PBEsol ΔSCF on r2SCAN+rVV10 geometries run on bare (-111) surface of monoclinic HfO2, surface Hf atom (bonded to 6 O, and to F of the adsorbate; 1.4 Å below the adsorbate-free surface's top heavy atom; one of 2 alike) beside reacted WF6 (split into F5W (on Hf and O) and F (on Hf)), coverage 0.76 per nm² (remark: its lab check passed, but had no case like this; its calibration, in a metal, may not carry over; other products may be lower; less sure for a transition metal in a compound) finished: core-level Hf 4f7/2 binding energy (from the vacuum level of the adsorbate-free surface, calibrated to one measured line) = 21.35 eV
r2SCAN ΔSCF on r2SCAN+rVV10 geometries run on α-cristobalite SiO2 (101) with silanol number α_OH = 4.9 nm⁻² (single silanols), Hf atom (in C6H16HfN2; bonded to 2 N, and to 2 O of the surface) of the adsorbed product of the step O-Hf(NEtMe)3* + H → O-Hf(NEtMe)2* + HNEtMe (earlier: Hf(NEtMe)4 binds at O-H and loses NEtMe as HNEtMe), coverage 0.61 per nm² (remark: its lab check passed, but had no case like this; its calibration, in a metal, may not carry over; the product may have lower forms; about the mean of a spin-split line; less sure for a transition metal in a compound) finished: core-level Hf 4f7/2 binding energy (from the vacuum level of the adsorbate-free surface, calibrated to one measured line) = 20.80 eV
HSE06 ΔSCF on r2SCAN+rVV10 geometries run on adsorbate-free β-Si3N4(0001), Hf atom (in Cl3Hf; bonded to 3 Cl, and to 3 N of the surface) of the adsorbed product of the step HfCl4 → HfCl3* + Cl*, coverage 0.67 per nm² (remark: its lab check passed, but had no case like this; the surface is metastable, as it has a lower form; its calibration, in a metal, may not carry over; the product may have lower forms; less sure, as electrons probably drifted into a level that the hole pulls down; less sure for a transition metal in a compound) finished: core-level Hf 4f7/2 binding energy (from the vacuum level of the adsorbate-free surface, calibrated to one measured line) = 22.90 eV
r2SCAN ΔSCF on r2SCAN+rVV10 geometries run on clean TiN(100) slab, Hf atom (bonded to 4 Br, and to N of the surface) of intact adsorbed HfBr4, coverage 0.86 per nm² (remark: its lab check passed, but had no case like this; its calibration, in a metal, may not carry over; less sure for a transition metal in a compound) finished: core-level Hf 4f7/2 binding energy (from the Fermi level, calibrated to one measured line) = 15.95 eV
PBEsol ΔSCF on r2SCAN+rVV10 geometries run on bare InP(110), Hf atom (bonded to 4 Cl, and to P of the surface) of intact adsorbed HfCl4, coverage 0.68 per nm² (remark: its lab check passed, but had no case like this; its calibration, in a metal, may not carry over; less sure, as electrons probably drifted into a level that the hole pulls down; less sure for a transition metal in a compound) finished: core-level Hf 4f7/2 binding energy (from the vacuum level of the adsorbate-free surface, calibrated to one measured line) = 21.41 eV
PBEsol ΔSCF on r2SCAN+rVV10 geometries run on amorphous Al2O3 with 7.2 OH groups/nm², Hf atom (bonded to 4 O, and to 3 O of the surface) of intact adsorbed Hf(OMe)4, coverage 0.90 per nm² (remark: its lab check passed, but had no case like this; one small patch, and a learned potential made the glass; the surface is metastable, as it has a lower form; partly dissociated, with a bond stretched by over 18%; its calibration, in a metal, may not carry over; a bond of the surface opens; less sure for a transition metal in a compound) finished: core-level Hf 4f7/2 binding energy (from the vacuum level of the adsorbate-free surface, calibrated to one measured line) = 21.27 eV
HSE06 ΔSCF on r2SCAN+rVV10 geometries run on Si(110), with one H on each top Si atom, Hf atom (in Cl3Hf; bonded to 3 Cl, and to Si of the surface) of the adsorbed product of the step Si-H* + HfCl4 → Si-HfCl3* + HCl, coverage 0.80 per nm² (remark: its lab check passed, but had no case like this; its calibration, in a metal, may not carry over; the product may have lower forms; less sure, as electrons probably drifted into a level that the hole pulls down; less sure for a transition metal in a compound) finished: core-level Hf 4f7/2 binding energy (from the vacuum level of the adsorbate-free surface, calibrated to one measured line) = 21.73 eV
HSE06 ΔSCF on r2SCAN+rVV10 geometries run on amorphous Ta2O5 with 4.7 OH per nm², Hf atom (in Cl2HHfO; bonded to O and 2 Cl, and to 3 O of the surface) of the adsorbed product of the step O-HfCl3* + H2O → O-HfCl2(OH)* + HCl (earlier: HfCl4 binds at O-H and loses Cl as HCl), coverage 0.79 per nm² (remark: its lab check passed, but had no case like this; one small patch, and a learned potential made the glass; the surface is metastable, as it has a lower form; its calibration, in a metal, may not carry over; the product may have lower forms; less sure for a transition metal in a compound) finished: core-level Hf 4f7/2 binding energy (from the vacuum level of the adsorbate-free surface, calibrated to one measured line) = 21.74 eV